Calculated properties

compound & system & functional & remark & energy to move that O into the electrode [eV] \\
\hline
ferroelectric o-phase (Pca21) Hf0.5Zr0.5O2 (001) layer between two grounded Ru (0001) contacts & 8 cation planes thick, ordered alloy, hcp Ru strained to fit the film, abrupt single-domain model, polarization counted from cubic fluorite, polarized from bottom to top, with one O moved from the film's outermost layer into the electrode at the top interface, one per 79 Å², neutral cell & r2SCAN+rVV10 & this method missed its lab check; the electrode is strained by up to 5.9% & 3.67 \\